Calculations on one F-for-Si substitution 4.4 Å deep in C54-type TiSi2(111) with Si termination (lattice parameters a < b < c) with r2SCAN+rVV10 on rescaled rev-vdW-DF2 geometries (remark: the same calculation in rev-vdW-DF2 missed its lab check on pure metals; the clean surface is partly reconstructed) yield an E_f(F_Si) vs. HF(g) − 0.5 H2(g) and solid Si of 1.84 eV.